Computed values

Formula	System	Functional	Remark	Result
bare Cu(111)	reaction HfCp2Me2 → HfC11H13* + CH3* (HfCp2Me2 = bis(cyclopentadienyl)dimethylhafnium) at a full inhibitor layer of acetic acid (bound by AcOH → C2H3O2* + ½ H2; 6.7 per nm²), less one molecule per cell,, 1.48 nm² cell, gas at 10 Pa	transition-state theory on rev-vdW-DF2//r²SCAN+rVV10	not checked against measurements; an unconfirmed saddle; the inhibitors move aside, over an unknown barrier; with estimated vibrations	log10 of the site-normalised net rate (s⁻¹) at 150 °C, parallel reactions not considered -20.1; log10 of the site-normalised net rate (s⁻¹) at 250 °C, parallel reactions not considered -16.6; log10 of the site-normalised net rate (s⁻¹) at 350 °C, parallel reactions not considered -14.2
bare Pt(111)	reaction Ru(EtCp)(NC4H4) → Ru(EtCp)* + NC4H4* (Ru(EtCp)(NC4H4) = (ethylcyclopentadienyl)(pyrrolyl)ruthenium), 1.07 nm² cell, gas at 10 Pa	transition-state theory on rev-vdW-DF2//r²SCAN+rVV10	this method missed its lab check on sticking probabilities; a lower, reacted state exists; its electronic state is in doubt; with estimated vibrations	log10 of the site-normalised net rate (s⁻¹) at 150 °C, parallel reactions not considered 4.2; log10 of the site-normalised net rate (s⁻¹) at 250 °C, parallel reactions not considered 4.1; log10 of the site-normalised net rate (s⁻¹) at 350 °C, parallel reactions not considered 4.0; log10 of the site-normalised net rate (s⁻¹) at 450 °C, parallel reactions not considered 2.7
amorphous HfO2 with 6.7 × 10¹⁴ F atoms/cm²	reaction F* + Hf(NMe2)4 → NMe2* + HfF(NMe2)3 (Hf(NMe2)4 = tetrakis(dimethylamido)hafnium), 10 Pa gas pressure, 1.19 nm² cell	transition-state theory on rev-vdW-DF2//r²SCAN+rVV10	this method missed its lab check on sticking probabilities; crowded by its periodic images; one patch of a glass that a learned potential made; the product can fall back, so it assumes a further step that takes 1 s; the slab has a lower form	log10 of the site-normalised net rate (s⁻¹) at 150 °C, parallel reactions not considered -0.6; log10 of the site-normalised net rate (s⁻¹) at 250 °C, parallel reactions not considered 3.6; log10 of the site-normalised net rate (s⁻¹) at 350 °C, parallel reactions not considered 4.0; log10 of the site-normalised net rate (s⁻¹) at 450 °C, parallel reactions not considered 3.8
W(110) (clean surface)	reaction [C4H9S]* + Ru(EtCp)2 → EtCp* + [C4H9S]Ru(EtCp) (Ru(EtCp)2 = bis(ethylcyclopentadienyl)ruthenium) at a full inhibitor layer of butanethiol (bound by BuSH → C4H9S* + ½ H2; 6.1 per nm²), less one molecule per cell,, 10 Pa gas pressure, 1.48 nm² cell	transition-state theory on r²SCAN+rVV10	not checked against measurements; from a constrained structure, not a true saddle; the final products' energy is unknown; the reference layer relaxed to a lower form; with estimated vibrations	log10 of the site-normalised net rate (s⁻¹) at 150 °C, parallel reactions not considered -62.2; log10 of the site-normalised net rate (s⁻¹) at 250 °C, parallel reactions not considered -50.6; log10 of the site-normalised net rate (s⁻¹) at 350 °C, parallel reactions not considered -42.8